Q: What does DD-RSH-CAM give for a W interstitial defect in trigonal tellurium?
A: The distance from the W atom to its nearest neighbour, Te (charge +3) is 2.60 Å, the distance from the W atom to its nearest neighbour, Te (charge +1) is 2.65 Å and the distance from the W atom to its nearest neighbour, Te (charge 0) is 2.64 Å.

Q: What does DD-RSH-CAM give for a W substitutional on Zn in zinc telluride (space group F-43m, no. 216)?
A: The distance from the W atom to its nearest neighbour, Te (charge -1) is 2.71 Å, the displacement of the W atom from the lattice site (charge -1) is 0.08 Å, the distance from the W atom to its nearest neighbour, Zn (charge -2) is 2.65 Å and the displacement of the W atom from the lattice site (charge -2) is 2.64 Å.